DFT results

NiCu3 (P63/mmc) by r²SCAN -> volume per atom 11.2 Å³ per atom
Rh5In2As (Pbam) by HSE06 -> calculated band gap Eg 0.00 eV
NiFeTeO₆ (P4₂nm) by r2SCAN+U -> modulus of rigidity (G) 77.8 GPa, elastic modulus 205 GPa, ν 0.32, ρ 5.92 g/cm3, inverse volume compressibility 181 GPa, universal elastic anisotropy index 1.5
K₆VBr₈ (Fm3̄m) by r2SCAN+U+rVV10 -> mean atoms-in-molecules (AIM) charge on K 0.84 e, mean atoms-in-molecules (AIM) charge on V 1.37 e, mean atoms-in-molecules (AIM) charge on Br -0.80 e
KTlOs2O8 (C2/m) by r²SCAN -> absolute local spin moment on Os including SOC 0.29 Bohr magnetons
carbon nitride imide (C₂HN₃) by r²SCAN -> b-axis hole mass mh,b 0.91 m_0, hole effective mass along the a axis 1.7 m_0, c-axis hole effective mass 2.1 m_0
vanadium dioxide (C2/c) by r2SCAN+U -> m*_DOS (electrons) 1.2 m_0, effective density of states at the conduction band edge at 300 K 3.1e+19 per cm³, energy of the next same-spin conduction band above the lowest conduction band 0.56 eV, spin splitting between the conduction band edges 0.62 eV, mh* 3.0 m_0, valence-band density-of-states effective mass 2.9 m_0
Ni₅B₂ (C2/c) by r²SCAN -> density of states at the Fermi level 0.46 per eV per atom
Cs₂Pt(CN)₄ (Imma) by r2SCAN shifted to the HSE06 gap -> refractive index along the a axis at 589 nm 1.58, n (E ∥ b, λ = 589 nm) 1.77, nc(589 nm) 1.77
La₆ZnSn₂ (P6̄2m) by r²SCAN -> bare plasma frequency ωpl 2.14 eV, Fermi-surface rms average of vF 2.77 ×10⁵ m/s, bulk resistivity × electron mean free path 32.7 ×10⁻¹⁶ Ω m², lowest plasma frequency ωp 1.71 eV, max. plasma freq. 2.82 eV, product of bulk resistivity and mean free path (ρ0λ) along the optimal axis 22.1 ×10⁻¹⁶ Ω m²
Rb₃Ac₂InO₆ (C2/m) by HSE06 -> calculated band gap Eg 3.58 eV
Rb3LaPm2O6 (C2/m) by r²SCAN -> volume per atom 18.9 Å³ per atom
indium monosulfide (Pnnm) by r2SCAN shifted to the HSE06 gap -> calculated optical absorption onset relative to Eg 0.34 eV, direct-transition absorption onset at α = 10 × 10⁴ cm⁻¹ 2.77 eV, coefficient of direct absorption for 589 nm light 0.00 per μm, ideal solar cell efficiency for a 0.5 μm thick absorber with direct absorption only 9.7 %
wurtzite-stannite Cu2ZnGeS4 (Pmn21) by r²SCAN -> electric field gradient Vzz at Cu -1.74 ×10²¹ V/m², EFG asymmetry (Cu) 0.71, magnitude of CQ(Cu) 9.27 MHz, highest Cu NQR frequency 5.01 MHz, electric field gradient Vzz at Zn 1.11 ×10²¹ V/m², EFG asymmetry (Zn) 0.43
Mg₆AlBi (Amm2) by r²SCAN -> imaginary part of the dielectric constant due to interband transitions at 0.5 eV 145, imaginary part of the dielectric constant due to interband transitions at 0.75 eV 99, imaginary part of the dielectric constant due to interband transitions at 1 eV 73, imaginary part of the dielectric constant due to interband transitions at 1.25 eV 57, imaginary part of the dielectric constant due to interband transitions at 1.5 eV 40, imaginary part of the dielectric constant due to interband transitions at 2 eV 25
Sr3La2UN6 (C2/m) by r2SCAN with spin–orbit coupling -> valence-band spin splitting 0.00 meV, valence-band spin-splitting strength αv 0.00 eV Å, conduction-band spin splitting Δc 0.00 meV, spin-splitting parameter α of the conduction band 0.00 eV Å